* isolated neutral Kr–Ru atom pair, lowest state found, head-on (180° c.m. scattering), c.m. energies: scalar-relativistic ωB97M-V (remark: not checked against measurements) distance of closest approach at 1000 eV 0.647 Å, distance of closest approach at 3000 eV 0.4639 Å